With DFT-PBE, we obtain for Cs2MnSnTe4 (I-42m) a magnetic moment of 0.00 Bohr magnetons per atom.

Calculations on RbTlO2 (R-3m) with DFT-r2SCAN yield a magnetic moment of 0.00 Bohr magnetons per atom.

Calculations on Sr4NiCoFe2O12 (R3m, rhombohedral) with DFT-r2SCAN yield a magnetic moment of 0.00 Bohr magnetons per atom.

With r2SCAN+rVV10, we obtain for KInSn2Se6 (P1, triclinic) a magnetic moment of 0.00 Bohr magnetons per atom.

With DFT-PBE, we obtain for caesium hexafluorohafnate (P-3m1, trigonal) a magnetic moment of 0.00 Bohr magnetons per atom.

With DFT-r2SCAN, we obtain for Ca5Pt2Cd (I4/mcm, tetragonal) a magnetic moment of 0.00 Bohr magnetons per atom.

Calculations on KBaMo2O6 (F-43m, cubic) with r2SCAN+U yield a magnetic moment of 0.00 Bohr magnetons per atom.

Calculations on CsNdZnTe3 (Cmcm, orthorhombic) with DFT-PBE (remark: 4f moments left out) yield a magnetic moment of 0.00 Bohr magnetons per atom.